Calculated properties

DFT (PBEsol) predicts that CdLaY (Cmcm) (remark: doubtful) has a ħω_p (directional average) of 2.759 eV and a product of resistivity and electron mean free path, averaged over directions of 22.27 10⁻¹⁶ Ω m².